Within r2SCAN meta-GGA, Fe6Pd in P-3m1, #164 is found to have a magnetic moment of 2.51 μB per atom.
Within r2SCAN meta-GGA, SrY2SnTe2 in P-3m1 is found to have a magnetic moment of 0.00 μB per atom.
Within r2SCAN+rVV10, Y3S5 in P2, #3 is found to have a magnetic moment of 0.00 μB per atom.
Within r2SCAN meta-GGA, Ti5Co2CuC5 in P4/mmm, #123 is found to have a magnetic moment of 0.00 μB per atom.
Within r2SCAN meta-GGA, Mo2FeB2 in P4/mbm, #127 is found to have a magnetic moment of 0.00 μB per atom.
Ba3BiSnO4 in P1, #1 was studied in r2SCAN meta-GGA, where its magnetic moment equals 0.00 μB per atom.
Ca3La2N4 in Cm, #8 was studied in r2SCAN meta-GGA, where its magnetic moment equals 0.00 μB per atom.
Within r2SCAN+U, Ba2LaWO6 in P21/c (remark: the magnetic order is undecided) is found to have a magnetic moment of 0.10 μB per atom.
Within r2SCAN meta-GGA, YbMg11Ni4O16 in I4/mmm is found to have a magnetic moment of 0.00 μB per atom.
Within r2SCAN meta-GGA, Ca2PtGeP4 in Cmmm, #65 is found to have a magnetic moment of 0.00 μB per atom.
Within r2SCAN meta-GGA, Ba2V2Se5 in Pbam, #55 is found to have a magnetic moment of 0.00 μB per atom.
Within r2SCAN meta-GGA, GaPa4Se3 in Pm-3m, #221 is found to have a magnetic moment of 0.20 μB per atom.